Calculated properties

Calculations on a Ga DB (As_2O back-bonded) near Al2O3/GaAs(001) with Ga termination (0.8 Å into the GaAs from interface 1, the upper cation-terminated (001) face of GaAs against Al2O3, total charge 0, reaction: Ga-H + HF → Ga-F + H2) with r2SCAN (remark: one path at one site in one model; the start is hardly a minimum; not checked against measurements) yield a barrier for the forward reaction of 0.01 eV.
With r2SCAN+rVV10//rev-vdW-DF2, we obtain for the dissociation of an adsorbed C6 chain into CCCC* and C2* on the Al-terminated Al3Ti(110) surface (chain-C6: a chain of bare carbon atoms) (remark: the same calculation in rev-vdW-DF2 missed its lab check) an activation energy (Ea) relative to the adsorbed reactant state of 1.20 eV.